Computed values

Task: estimate the HSE06 on r²SCAN+rVV10 geometries result for an unsupported (110) nanosheet comprising 6 cationic layers of t-HfO2 (P42/nmc) (Miller indices referred to a 3.6 × 3.6 × 5.2 Å cell, 2 H2O adsorbed per 26 Å² surface cell on each side) (remark: the same calculation in r2SCAN+rVV10 missed its lab check; it may have no barrier to the lower form; only metastable).
Answer: surface energy (mean of both faces, relative to the crystal and free H2O at 0 K) -0.14 J/m²

Q: What does optB88-vdW//rev-vdW-DF2 give for the elementary step Rh(CH2CHCH2)(CO)* → Rh(CH2CHCH2)* + CO* on RhAl(110) with mixed Al/Rh termination (remark: the same calculation in rev-vdW-DF2 missed its lab check)?
A: The activation barrier from the adsorbed reactant is 0.75 eV.

Task: estimate the PBEsol on HSE06 geometries result for F on N's site next to a vacancy of Ga in wurtzite GaN in P63mc (charge +1, spin 1, about Cs symmetry, nucleus: N with 3 Ga at 1.92 to 1.93 Å, with the most spin, mean of 2 alike) (remark: the ground state is unsure).
Answer: isotropic ¹⁴N hyperfine coupling a 11.8 MHz, axial ¹⁴N hyperfine coupling b (A∥ = a + 2b) 14.4 MHz, quadrupole coupling eQVzz/h of ¹⁴N 2.48 MHz and net spin on the atom (in its Voronoi cell) 0.642 electrons

Q: What does r²SCAN + harmonic transition-state theory give for a C dangling bond (backed by three Si) near the interface of SiO2 on the polar faces of 4H-SiC (0.8 Å into the 4H-SiC from interface 2, the C face, (000-1), of 4H-SiC against SiO2, total charge +1, reaction: among the atoms of C-H + H in a bond of the channel, a step that breaks C-H and Si-H and forms C-H and C-Si) (remark: one path at one site in one model; a more direct path may be much lower; the reactants have a lower arrangement; only H's modes are counted; no tunnelling; the same calculation in HSE06 missed its lab check)?
A: The kinetic isotope effect on the forward rate, hydrogen over deuterium (at 125 °C) is 3.1 and the kinetic isotope effect on the forward rate, hydrogen over deuterium (at 400 °C) is 2.1.

Task: estimate the DFT-HSE06 result for a Si dangling bond (backed by three N) near the interface of SiO2 on Si3N4 (6.8 angstroms inside the Si3N4 (amorphous) from interface 1) (remark: one site in one model; the glass itself may hold the carrier; a lower state of another sort isn't counted; this method missed its lab check).
Answer: transition level above valence band of amorphous Si3N4 (+1/-1) 3.46 eV, transition level below conduction band of amorphous Si3N4 (+1/-1) 0.98 eV, transition level above valence band of amorphous SiO2 (+1/-1) 5.87 eV and transition level below conduction band of amorphous SiO2 (+1/-1) 1.60 eV

Task: estimate the ωB97X-D3(BJ) result for gaseous W(PF3)2 (name: bis(trifluorophosphine)tungsten).
Answer: Hirshfeld charge on the W atom 0.19 e, Hirshfeld charge on each trifluorophosphine ligand -0.09 e, Hirshfeld spin population on the W atom 1.81 and Hirshfeld spin population on each trifluorophosphine ligand 0.10

Q: What does r²SCAN + T-matrix give for interstitial F in zinc-blende BP in F-43m (charge +1) (remark: not checked against measurements; rough, as an atom is too loosely held to be harmonic; its structure depends on the supercell's size)?
A: The resonant phonon-scattering frequency is 0.95 THz.

Q: What does PBE0-D3(BJ)//ωB97X-D3(BJ) give for the gas-phase ion-pair formation e⁻ + c-Si5H10 → H9Si5⁺ (SMILES [SiH]1[SiH2][SiH2][SiH2][SiH2]1) + H⁻ + e⁻ (parent molecule: cyclopentasilane) (remark: not checked against measurements)?
A: The thermochemical threshold energy at 0 K is 9.62 eV.